bare Mo(110) versus α-cristobalite SiO2(101) with 4.9 single silanols per nm², initial uptake of Mo(CO)6 with no inhibitor, precursor partial pressure 10 Pa / transition-state theory on r²SCAN+rVV10 (no better than guessing on published processes) (remark: this method missed its lab check on sticking probabilities; first steps on ideal surfaces, not a film's selectivity; this approach missed its lab check on selectivity; uptake on Mo(110) may be too high) / log10(r(Mo(110))/r(hydroxylated cristobalite)) at 150 °C 13.9 / log10(r(Mo(110))/r(hydroxylated cristobalite)) at 250 °C 11.9 / log10(r(Mo(110))/r(hydroxylated cristobalite)) at 350 °C 10.6